{"compound": "a-InGaO (In:Ga = 1:5)", "system": "12 In atoms, defect-free, quenched sample 3", "method": "r²SCAN", "remark": "not checked against measurements; a learned potential made the glass", "std dev of initial-state ΔBE(In 1s) over atomic sites [eV]": 0.34, "initial-state min(E_B) − ⟨E_B⟩ for In 1s [eV]": -0.41, "most positive initial-state In 1s chemical shift from the average binding energy of these indium atoms [eV]": 0.55}